First-principles data

rVV10 run on YCd2 [Cmcm] finished: electronic DOS in a window of about ±0.2 eV centered on the Fermi energy = 0.586 states/eV per atom
r2SCAN meta-GGA run on CrPt4Ni3 [I4/mmm], -3.6% [001] uniaxial strain, lateral dimensions fixed finished: electronic DOS in a window of about ±0.2 eV centered on the Fermi energy = 0.998 states/eV per atom, spin polarisation near the Fermi level = -32.69 %, maximum local spin moment = 2.768 Bohr magnetons